monoclinic HfO₂ (space group #14), Nb–H defect pair (Nb_Hf–Hᵢ), charge +1, spin 1/2, about C1 symmetry, nucleus: Hf with 7 O at 2.04 to 2.24 Å, 3.38 Å from the atom with the most spin
functional: HSE06
remark: hardly checked against measurements for such a metal; the isotropic part lacks core polarization
¹⁷⁷Hf Fermi contact hyperfine interaction: 18.4 MHz
axial part (A∥ − A_iso)/2 of the ¹⁷⁷Hf hyperfine tensor: -0.46 MHz

hafnon (HfSiO₄), Al–Ti defect pair (Al_Si–Ti_Hf), charge +1, spin 1, about C1 symmetry, nucleus: Hf with 8 O at 2.05 to 2.29 Å, 2.2 Å from the atom with the most spin
functional: r2SCAN on HSE06 geometries
remark: hardly checked against measurements for such a metal; the isotropic part lacks core polarization
¹⁷⁷Hf Fermi contact hyperfine interaction: -6.63 MHz
axial part (A∥ − A_iso)/2 of the ¹⁷⁷Hf hyperfine tensor: -0.33 MHz